DFT results

When vacancy-compensated In-doped HfO2 (monoclinic, P21/c) with 6.25% In on cation sites and 1.56% vacancies on O sites (stress-free, one quasi-random Hf30In2O63 cell) is calculated with LDA (remark: not checked against measurements), the energy relative to the polar Pca21 phase is -46.2 meV per formula unit. When CpH on the Co/Si-terminated CoSi2(110) surface is calculated with rev-vdW-DF2, the zero-point energy change on adsorption is 0.05 eV, the net Bader charge on the adsorbate is -1.17 e, the work function change on adsorption (one adsorbate per 1.21 nm²) is -0.63 eV and the highest harmonic wavenumber of the adsorbate is 3101 cm-1. We ran r2SCAN + dilute-defect thermodynamics with r2SCAN vibrations on Ti on Si's site in TiSi2 (space group Fddd) (with a the shortest axis and c the longest) (remark: not checked against measurements) and found that its log10 of the equilibrium concentration per lattice site at 400 °C (stoichiometric crystal) is -16.4, its log10 of the equilibrium concentration per lattice site at 400 °C (0.2 at.% excess Si) is -34.3 and its log10 of the equilibrium concentration per lattice site at 400 °C (0.2 at.% excess Ti) is -2.7. When the gas-phase dissociative ionization e⁻ + InH(NEtMe) → In(NEtMe) + H⁺ + 2 e⁻ is calculated with ωB97M-V//ωB97X-D3(BJ) (remark: not checked against measurements), the thermochemical threshold energy at 0 K is 14.55 eV. When the aqueous equilibrium [MoOF4(H2O)]⁻ + HF ⇌ [MoF5(OH)]⁻ + H2O is calculated with r2SCAN-D4/SMD//B3LYP-D4 with no outer waters (remark: not checked against measurements, and ωB97M-V/SMD's mean absolute error on binding constants is 8.1 log units), the log10 of the equilibrium constant at 25 °C is -6.6. When *H2O → *OH + *H on Rh(111) predosed with oxygen to 7.9 atoms nm⁻² (1.01 nm² cell) is calculated with harmonic transition-state theory on optB88-vdW//rev-vdW-DF2 (remark: the same calculation in rev-vdW-DF2 missed its lab check on clean surfaces' barriers; the barrier may be too high, as the path starts above the reactants' lowest state; the layer rearranges into a higher form than its reference, and a lower one may exist; the search may have missed a lower arrangement of the layer), the log10 of the reaction probability per collision from the gas (300 °C, if the layer doesn't block it) is -16.1. When the AlH(CH3)2 + CuI → AlH(CH3)2I + Cu reaction with all species adsorbed on Al-terminated θ-CuAl2(001) is calculated with optB88-vdW//rev-vdW-DF2 (remark: the same calculation in rev-vdW-DF2 missed its lab check; the surface itself rearranges), the activation barrier from the separately adsorbed reactants is 0.59 eV. We ran ωB97M-V//ωB97X-D3(BJ) on the Cl-loss channel forming MoHCl3⁻ in DEA to gaseous MoHCl4 (remark: not checked against measurements) and found that its thermochemical threshold energy at 0 K is -0.39 eV. When an H atom (neighbours Zn at 1.71 Å (which has 4 O), Zn at 2.13 Å (4 O); nearest O at 2.48 and 2.51 Å) with the most spin in its sphere at interstitial H (charge 0; as H on metal; nearest metals Zn at 1.7 Å, Zn at 2.1 Å, Zn at 2.5 Å, Zn at 2.8 Å and Zn at 3.1 Å) in a-InZnO (In:Zn = 1:3) is calculated with HSE06 on r2SCAN geometries (remark: a learned potential made the glass; the structure isn't a minimum in HSE06; this form is never the stable one in HSE06), the isotropic ¹H hyperfine coupling is 920 MHz, the principal ¹H hyperfine value (smallest in size) is 918 MHz, the principal ¹H hyperfine value (middle in size) is 920 MHz and the principal ¹H hyperfine value (largest in size) is 921 MHz. When initially bare amorphous HfO2, after replacing 0.8 O per nm² by S (1.20 nm² cell) is calculated with r2SCAN+rVV10 (remark: one patch of a glass that a learned potential made), the shift of the vacuum level from the unmodified surface (against the potential deep in the slab) is 0.07 eV. We ran ωB97M-V/SMD//B3LYP-D4 on the Si–Si cleavage step in silicon wet etching by aqueous OH⁻ with N(CH3)4⁺ (cluster model Si(SiH3)(OH)2-SiH3) (3 further explicit waters, etchant at 1 mol/L, its parts already together, associative path) (remark: this method missed its lab check; the change with temperature is unreliable) and found that its Gibbs energy barrier at 80 °C (largest rise from the reactants or any minimum reached first) is 55.1 kJ/mol and its log10 of the Eyring rate per bond in s⁻¹ (80 °C, 1 mol/L of preassociated etchant) is 4.7. When aqueous Si–Si oxidation with HO2⁻ as the oxidant at the Si(OH)F-Si edge unit of a Si(100) cluster model (ten-atom Si cage, dangling bonds saturated with hydrogen) (3 further explicit waters, etchant at 1 mol/L, multistep oxidation) is calculated with PBE0-D3(BJ)/SMD//B3LYP-D4 (remark: this method missed its lab check; rough, as its top isn't a saddle), the Gibbs energy barrier at 25 °C (largest rise from the reactants or any minimum reached first) is 45.7 kJ/mol and the log10 of the Eyring rate per bond in s⁻¹ (25 °C, 1 mol/L of etchant) is 4.8. We ran rev-vdW-DF2 on the band of the Si-C stretch of CH3 bonded to Si (mixed with the skeletal bend at Si bonded to C, two N and O; one mode per cell) at the reacting site after the step O-H* + SiMe2(NMe2)2 → O-SiMe(NMe2)2* + CH4 on amorphous SiO2 surface model (OH coverage = 4.1 nm⁻²) (1.5 nm² cell) (remark: such values missed their lab check in r2SCAN+rVV10; one small patch, and a learned potential made the glass; the product may have lower forms) and found that its harmonic wavenumber is 748 cm-1. We ran DD-RSH-CAM on interstitial Ti in zinc-blende BP (space group F-43m) (remark: a lower state may be missing; this method missed its lab check) and found that its highest stable charge is 2 e and its lowest stable charge is -1 e. When solid Zn2(C5Me5)2 (molecular crystal, space group P-1, 2 formula units per primitive cell) is calculated with rev-vdW-DF2, the mean Zn-C bond length is 2.290 Å, the mean Zn-Zn bond length is 2.291 Å, the shortest intermolecular C-H contact is 2.68 Å, the shortest intermolecular H-H contact is 2.17 Å, the shortest intermolecular C-C contact is 3.61 Å and the shortest intermolecular Zn-C contact is 3.54 Å. We ran PBE0-D3(BJ)/SMD//B3LYP-D4 on the aqueous oxidation of the Si-H bond of Si(SiH3)(CH3)(OH)-H (a cluster model of silicon with carbon) by H2O2 (3 further explicit waters, etchant at 1 mol/L, multistep oxidation) (remark: this method missed its lab check; the change with temperature is unreliable) and found that its log10 of the Eyring rate per bond in s⁻¹ (80 °C, 1 mol/L of etchant) is -4.3. When 2H-MoS2 (P63/mmc) with 12.5% of the Mo atoms replaced by Ta (2.3×10²¹ cm⁻³) (bulk layered crystal, periodic array of neutral dopants, at the undoped r2SCAN+rVV10 lattice, no spin-orbit coupling) is calculated with HSE06 on r2SCAN+rVV10 geometries (remark: not checked against measurements), the energy of the conduction valley at K relative to the band edge (undoped host) is 0.002 eV. We ran LAK on r2SCAN geometries on an In atom (bonded to 5 O at 2.06 to 2.19 Å) in amorphous InGaZnO_x (In/Ga/Zn molar ratio 3/1/1) (defect-free, quenched sample 3) (remark: such values missed their lab check, which had only other elements; a learned potential made the glass) and found that its quadrupole coupling C_Q of ¹¹⁵In is 90 MHz. When the nearest metal to an H on metal at an O vacancy holding one H (charge +1) in a-InGaO (In:Ga = 3:1) is calculated with HSE06 ΔSCF on r2SCAN geometries (remark: not checked against measurements; a learned potential made the glass; without the cell's charged background, about 0.2 eV higher per unit of positive charge), the core-level Ga 2p binding-energy shift (relative to its element's mean in the defect-free film, mean over 7 sites where that is Ga) is 0.24 eV, the core-level Ga 2p binding-energy shift (relative to its element's mean in the defect-free film, lowest of 7 sites where that is Ga) is -0.08 eV and the core-level Ga 2p binding-energy shift (relative to its element's mean in the defect-free film, highest of 7 sites where that is Ga) is 0.48 eV. When an inhibitor layer of aniline (bound by aniline → C6H6N* + ½ H2) on clean cobalt (0001) surface (1.47 nm² cell) is calculated with rev-vdW-DF2//r2SCAN+rVV10 (remark: r2SCAN+rVV10 missed its lab check on layers' densities and losses), the reaction energy per added molecule (from 0 to 0.7 per nm²) is -1.46 eV, the reaction energy per added molecule (from 0.7 to 1.4 per nm²) is -1.13 eV, the reaction energy per added molecule (from 1.4 to 2 per nm²) is -0.98 eV and the reaction energy per added molecule (from 2 to 2.7 per nm²) is -0.35 eV. We ran r2SCAN on the bcc-V(110)/fcc-Rh(111) heterostructure (listed from the bottom up, strained by up to 2.5%, close-packed rows parallel) (remark: an idealized interface) and found that its net Bader charge per area of the lower V is 6.8 e/nm² and its net Bader charge per area of the upper Rh is -6.8 e/nm². When a Si atom (bonded to 1 H at 1.65 Å and 4 Si at 2.34 to 2.53 Å; bonded to the added H; 4.5 Å into the Si from the interface) at interstitial H (charge -1; 4.5 Å into the Si from the interface) in a stack of SiO2 on Si(110) is calculated with HSE06 ΔSCF (remark: atoms' shifts narrowly missed their lab check; one small model of the interface; the frozen core made Si's shifts 12% too large in test molecules), the core-level Si 2p binding-energy shift (relative to the mean line inside the Si without the defect) is -0.40 eV. When the reaction Cu(hfac)* → Cu* + hfac* on Cu(111) (hfac: hexafluoroacetylacetonate) is calculated with RPBE//rev-vdW-DF2, the activation barrier from the adsorbed reactant is 1.07 eV. When gaseous AlS (name: aluminium monosulfide) is calculated with CCSD(T)//ωB97X-D3(BJ) (remark: not checked against measurements), the vertical ionization energy is 9.33 eV, the adiabatic ionization energy is 9.14 eV, the vertical electron affinity is 2.63 eV, the adiabatic electron affinity is 2.69 eV and the anion vertical detachment energy is 2.70 eV. We ran transition-state theory on HSE06-D3(BJ)//r2SCAN+rVV10 with a ωB97M-V cluster correction on the reaction Si2H6(g) → Si2H5* + H* (dissociative adsorption) at the two atoms of one dimer (bare Ge and bare Ge) on Ge(001)-(2×1) with all other surface sites capped by H (2.56 nm² cell) (remark: r2SCAN+rVV10 missed its lab check on barriers) and found that its log10 of the rate of crossing the barrier in s⁻¹ (from the gas at 1 Torr, per free site, 300 °C) is 0.4, its log10 of the rate of crossing the barrier in s⁻¹ (from the gas at 1 Torr, per free site, 400 °C) is 0.6, its log10 of the rate of crossing the barrier in s⁻¹ (from the gas at 1 Torr, per free site, 500 °C) is 0.8, its log10 of the rate constant of crossing the barrier in s⁻¹ (from the adsorbed state, 300 °C) is 6.0, its log10 of the rate constant of crossing the barrier in s⁻¹ (from the adsorbed state, 400 °C) is 6.9 and its log10 of the rate constant of crossing the barrier in s⁻¹ (from the adsorbed state, 500 °C) is 7.5. When an O atom (bonded to 2 In and 1 Ga; 3.68 Å from the defect) at interstitial H (charge -1; as H on metal; nearest metals Zn at 1.6 Å, Zn at 1.9 Å, Zn at 2.8 Å, Zn at 3.0 Å and In at 3.1 Å) in amorphous InGaZnO_x (In/Ga/Zn molar ratio 2/1/3) is calculated with r2SCAN (remark: not checked against measurements; a learned potential made the glass; the structure isn't a minimum in HSE06; usually not the lowest form at this charge; without the cell's charged background, about 0.2 eV higher per unit of positive charge; with the core hole its sign may differ), the initial-state O 1s binding-energy shift (relative to its element's mean in the defect-free film) is 0.26 eV and the initial-state O 1s binding-energy shift (relative to the same atom without the defect) is 0.03 eV. We ran HSE06 on a pair made of a fluorine interstitial and gold at a substitutional site in Si (charge +1, spin 1/2, about Cs symmetry, nucleus: Si with 4 Si at 2.34 to 2.37 Å, 5.6 Å from the atom with the most spin) and found that its net spin on the atom (in its Voronoi cell) is 0.009 electrons, its net s spin on the atom (in its PAW sphere) is 0.002 electrons and its net p spin on the atom (in its PAW sphere) is 0.002 electrons. We ran HSE06 on r2SCAN geometries on a Ga atom (bonded to 4 O; 3.81 Å from the defect) at an O vacancy holding one H (charge -1; as H on metal; the missing O was bonded to 1 Ga and 2 Zn; nearest metals Ga at 1.8 Å, Zn at 2.0 Å, Zn at 2.7 Å, Ga at 3.0 Å and Ga at 3.3 Å) in InGaZnO4 quenched into the amorphous state at 3 K ps⁻¹ (remark: such values missed their lab check; a learned potential made the glass; metals trap two of the electrons, and in HSE06 such forms are almost never as stable as charge +1; includes a lasting rearrangement of the glass) and found that its quadrupole coupling C_Q of ⁷¹Ga is 20.1 MHz. When the reaction Ru(cymene)(chd)* → Ru(chd)* + cymene* on Ru(0001) precovered with 10.1 H per nm² (1.59 nm² cell, chd: 1,3-cyclohexadiene, cymene: p-cymene) is calculated with harmonic transition-state theory on RPBE//rev-vdW-DF2 (remark: the search may have missed a lower arrangement of the layer; the path may rise further; only an estimate, as no saddle converged; may be too fast, as any rise to the separated fragments isn't counted; the reactant is unbound in this method, so this means little), the log10 of the forward rate constant in s⁻¹ (200 °C) is 3.1, the log10 of the forward rate constant in s⁻¹ (300 °C) is 4.8 and the log10 of the forward rate constant in s⁻¹ (400 °C) is 6.0. When the gas-phase addition WO2Cl2 + BCl3 → WO(BCl2O)Cl3 is calculated with ωB97X-D3(BJ), the reaction entropy at 298 K and 1 bar is -169.7 J/(mol K) and the zero-point contribution to the reaction enthalpy is 5.4 kJ/mol. We ran ωB97M-V//r2SCAN+rVV10 on N2H4 adsorbed on a bare anatase TiO2(101) slab (coverage 0.86 per nm², intact) and found that its adsorption energy (negative if bound) is -1.40 eV. When wz-AlN with a cation-site In concentration of 33.3% ((0001) film at -2% biaxial strain, one quasi-random Al32In16N48 cell) is calculated with r2SCAN+rVV10 (remark: not checked against measurements), the static permittivity perpendicular to c (at fixed strain) is 8.74 and the static permittivity along c (at fixed strain) is 10.05.